Computed values

| formula | symmetry | functional | remark | result |
|---|---|---|---|---|
| Sr₂ZrSnO₆ | I4/m | DFT-LDA | doubtful: it includes the strain energy of another functional's geometry | ΔEf -3.19 eV atom⁻¹ |
| Ti2CoSi | F-43m | GGA-PBE | - | net magnetization 0.75 μB/atom |
| HZO | P4̄m2 | MS2 | without LO-TO splitting | highest-frequency Γ mode without LO–TO splitting 660 cm^-1 |
| hexagonal sodium bismuthide | P6₃/mmc | PET-OMat-S (machine-learned potential) | - | G_Hill 9.61 GPa; aggregate Young's modulus Y (VRH) 24.15 GPa; elastic constant C11 34.03 GPa; elastic constant C12 12.35 GPa; elastic constant C13 4.68 GPa; elastic constant C33 37.80 GPa |